{"formula": "ZnHfMoO₆", "sg": "Pbcn, No. 60", "xc": "r2SCAN meta-GGA", "volume [Å³ per atom]": 11}